Within HISS, an O vacancy with added S near the interface of amorphous HfO2 on amorphous InGa3Zn2O8 (0.2 Å into the amorphous HfO2 from interface 1) (remark: one site in one model; shallow levels aren't counted; includes a wider rearrangement of the stack) is found to have a stable charge state at the VBM of amorphous InGa3Zn2O8 of 4 e and an equilibrium charge state at EF = EC in a-InGa3Zn2O8 of 0.00 e. oxygen interstitial close to the amorphous Al2O3/amorphous InGa3Zn2O8 interface (6.4 Å into the amorphous InGa3Zn2O8 from interface 2, bonded to 1 O at charge +2, bonded to 1 Ga + 2 In + 1 Zn at charge -2) was studied in TASK (remark: one site in one model; shallow levels aren't counted; the defect moves or rebonds away from this site), where its stable charge state at the VBM of amorphous InGa3Zn2O8 equals 2 e and its equilibrium charge state at EF = EC in a-InGa3Zn2O8 equals -2 e.